Calculated properties

hydroxylated α-cristobalite SiO₂(101) (single silanols, 4.9 OH/nm²), reaction O-AsCl2* + H2O → O-AsCl(OH)* + HCl (co-reactant's ligand exchange; following O-H* + AsCl3 → O-AsCl2* + HCl; the grafted As is bonded to one O of the surface), simulation cell of area 1.63 nm² | r2SCAN+rVV10 | zero-point energy correction to the activation barrier from the adsorbed state -0.06 eV | ΔZPE (separated reactants → transition state) 0.04 eV | ZPE correction to E_ads (before reaction) 0.11 eV | ΔE_ZPE of reaction, separated products minus separated reactants -0.06 eV
hydroxylated α-Al₂O₃ (0001) with a bridging OH density of 15.3 nm⁻², reaction O-H* + Ge2H6 → O-GeH3* + GeH4 (first ligand exchange; GeH3 = germyl), simulation cell of area 1.37 nm² | r2SCAN+rVV10 | zero-point energy correction to the activation barrier from the adsorbed state -0.17 eV | ΔZPE (separated reactants → transition state) -0.15 eV | ZPE correction to E_ads (before reaction) 0.02 eV | ΔE_ZPE of reaction, separated products minus separated reactants -0.07 eV